DFT results

cubic Sn₁₂Al₁₁Ba₄ [I-43m]
functional: r2SCAN+rVV10
volume per atom: 28.8 Å³ per atom

monoclinic Be₁₅Cu₂Sc₂ [C2/m]
functional: PBE
net spin moment: 0.00 μB per atom

Ag4BeF4 [F-43m]
functional: HSE06
volume per atom: 18.8 Å³ per atom

cubic Rh₂LuSb [Fm-3m]
functional: r2SCAN
volume per atom: 17.5 Å³ per atom